AM05 run on CdScAsS (space group R3m) finished: lowest optical phonon at the zone centre (negative if imaginary) = 38.96 cm⁻¹
DFT (PBEsol) run on monoclinic Cu2HgSSe3Ti (space group Cm, monoclinic), +3% shear deformation between [001] and [010] finished: lowest optical phonon at the zone centre (negative if imaginary) = 33.27 cm⁻¹
DFT (PBEsol) run on trigonal AlAsGa2Sb2 (space group P3m1, trigonal) finished: lowest optical phonon at the zone centre (negative if imaginary) = 42.54 cm⁻¹
DFT (PBEsol) run on β-cristobalite O2Si (space group I-42d, tetragonal), +4.5% biaxial strain parallel to (110), zero out-of-plane strain finished: lowest optical phonon at the zone centre (negative if imaginary) = 86.76 cm⁻¹